{"compound": "rutile tin(IV) oxide", "system": "Ga atom occupying a Sn lattice site, charge 0, spin 1/2, about C2v symmetry, nucleus: Sn with 6 O at 2.05 to 2.09 Å, 4.84 Å from the atom with the most spin, mean of 4 alike", "method": "r2SCAN on HSE06 geometries", "remark": "the isotropic part lacks core polarization", "isotropic ¹¹⁹Sn hyperfine coupling constant A_iso [MHz]": 20.1, "axial hyperfine parameter b(¹¹⁹Sn) in A∥ = a + 2b [MHz]": -0.46}